{"formula": "reaction Al(EtCp)(CH3)* → Al(CH3)* + (EtCp)* on Al/Co-terminated CoAl(110)", "xc": "r²SCAN+rVV10//rev-vdW-DF2", "remark": "the same calculation in rev-vdW-DF2 missed its lab check; the slab's lower magnetic state isn't used", "Ea from the adsorbed reactant [eV]": 0.65}